DFT results

## SrAg5Zn2 [No. 71]
r2SCAN results
interband ε2 (3 eV): 2.6
interband ε2 (5 eV): 4.4

## Sr2AuGaN [P21/m]
r2SCAN results
interband ε2 (3 eV): 6.4
interband ε2 (5 eV): 5.5